thermal (plasma-free) ALD of Ni on Ni(111), Ni(CH2CHCH2)2 + N2O chemistry, doses: 10 Pa for 2 s then 100 Pa for 10 s, with 5 s purges / a mean-field microkinetic model on rev-vdW-DF2 (worse than guessing on published processes) (remark: this model missed its lab check; may miss an oxide, with no Hubbard U; the model has no sink for the precursor's carbon, so any that stays limits growth; unlimited, CVD-like growth from an endless supply of gas, with solid C favoured) / net Ni growth per cycle (300 °C): 4.2 atoms/nm² / net Ni growth per cycle (400 °C): 11 atoms/nm²